Simulation summary

Q: What does DFT-HSE06 give for Zr on Y's site next to interstitial H in cubic Y2O3 (Ia-3) (charge -1, spin 1/2, on the Y site with 6 O at a mean 2.28 Å, about C1 symmetry, nucleus: H with 4 Y at 2.28 to 2.35 Å and 5 O at 2.53 to 2.60 Å, part of the defect, 4.43 Å from the atom with the most spin)?
A: The principal ¹H hyperfine value (smallest in size) is -0.55 MHz, the principal ¹H hyperfine value (middle in size) is -0.62 MHz and the principal ¹H hyperfine value (largest in size) is 1.04 MHz.

Q: What does DFT-HSE06 give for the W_Hf–H_i center in ordered Hf0.5Zr0.5O2 (Pc, No. 7) (polar orthorhombic phase, Hf and Zr in alternate (001) planes, charge -1, spin 1, about C1 symmetry, nucleus: H with 1 W at 1.70 Å and 1 Zr at 2.03 Å, part of the defect, 1.7 Å from the atom with the most spin)?
A: The principal ¹H hyperfine value (smallest in size) is -14.9 MHz, the principal ¹H hyperfine value (middle in size) is -42.2 MHz and the principal ¹H hyperfine value (largest in size) is -48.7 MHz.

Task: estimate the DFT-HSE06 result for the O_N–H_i center in h-boron nitride (P6_3/mmc, No. 194) (at the measured lattice, charge +1, spin 1/2, about Cs symmetry, nucleus: H with 1 B at 1.35 Å, part of the defect and with the most spin).
Answer: principal ¹H hyperfine value (smallest in size) 734 MHz, principal ¹H hyperfine value (middle in size) 736 MHz and principal ¹H hyperfine value (largest in size) 775 MHz

Q: What does DFT-HSE06 give for the V_O–H_i center in A-lanthanum oxide (charge -3, spin 1, on the O site with 4 La at a mean 2.39 Å, about C3v symmetry, nucleus: H with 4 La at 2.28 to 2.38 Å, part of the defect, 2.28 Å from the atom with the most spin) (remark: not fully relaxed)?
A: The principal ¹H hyperfine value (smallest in size) is -2.23 MHz, the principal ¹H hyperfine value (middle in size) is -2.23 MHz and the principal ¹H hyperfine value (largest in size) is -3.74 MHz.